Calculated properties

When the intermediate in the aqueous oxidation of the Si-B bond of SiF3-BH3⁻ (a cluster model of boron-doped silicon) by peracetic acid (3 further explicit waters, etchant at 1 mol/L, multistep oxidation; at this point: adduct) is calculated with B3LYP-D4/C-PCM, the Si–B(leaving group) distance is 2.006 Å, the Si–O bond distance (new bond) is 1.922 Å and the bond angle between the newly attached and departing groups is 87 degrees.